{"formula": "OH-terminated amorphous SiO2 (4.1 OH nm⁻²)", "case": "C atom (bonded to 3 H and In; C-In 2.18 Å; one of 2 alike) of intact adsorbed InMe3, surface concentration Γ = 0.69 nm⁻²", "xc": "r2SCAN+rVV10", "remark": "one small patch, and a learned potential made the glass; the surface is metastable, as it has a lower form", "interatomic distance between bonded C and H atoms [angstrom]": 1.09, "height along the surface normal, measured from the adsorbate-free slab's topmost heavy atom [angstrom]": 1.3}